Sc₄MgCaO₈ [R3m], Bi_Ca, 1/4 substitution
functional: optB88-vdW
remark: doubtful: it includes the strain energy of another functional's geometry
ΔE_sub: 7.19 eV

Na2H4BO4Cl [P4/nmm], F substituting for Cl, 1 in 4
functional: GGA-PBEsol
ΔE_sub: -1.35 eV

Al₂Ga₃P₂As₃ [Cm], Zn_Al (site 2 of 2), 1/6 substitution
functional: r²SCAN
ΔE_sub: 1.35 eV

Al₃InZn₂O₈ [P1], Ga_Al (site 3 of 3), 1/6 substitution
functional: r²SCAN
remark: doubtful: it includes the strain energy of another functional's geometry
ΔE_sub: 3.18 eV

NiCaN [P4₂/mmc], Co_Ni, 1/8 substitution
functional: r2SCAN+rVV10
remark: doubtful: it includes the strain energy of another functional's geometry
ΔE_sub: 0.22 eV

Ga₂SbS₄ [I4/m], As_Sb, 1/4 substitution
functional: LAK
remark: doubtful: it includes the strain energy of another functional's geometry
ΔE_sub: 0.70 eV

Hf3CN2 [P4/mmm], Zr substituting for Hf (next to 2 C and 4 N), 1 in 24
functional: GGA-PBEsol
ΔE_sub: 0.01 eV

LiNbO3-type ZnSnO3 [R3c], Re substituting for Sn, 1 in 8
functional: r²SCAN
remark: doubtful
ΔE_sub: 1.53 eV